Computed values

compound & symmetry & system & theory & result \\
\hline
C1 Ge2 Mn2 Zr2 (100) surface & No. 139 & film thickness 3.8 Å & HSE06 & DOS within ~0.2 eV of E$_F$ 0.366 states/eV per atom; spin polarization near E$_F$ 26.22 %; largest local spin magnetic moment μ$_{spin}$ 4.308 μ_B \\
Sc2ZrO & P63/mmc & (10-10) surface, 10.9 Å film & r2SCAN & DOS within ~0.2 eV of E$_F$ 0.978 states/eV per atom \\
Al2 Cu3 Hf2 Ni1 & No. 156 & - & r2SCAN+rVV10 & DOS within ~0.2 eV of E$_F$ 0.370 states/eV per atom \\
Mn1 Pt3 (0001) surface & No. 194 & film thickness 9.0 Å & HSEsol & DOS within ~0.2 eV of E$_F$ 0.522 states/eV per atom; spin polarization near E$_F$ -8.46 %; largest local spin magnetic moment μ$_{spin}$ 4.431 μ_B \\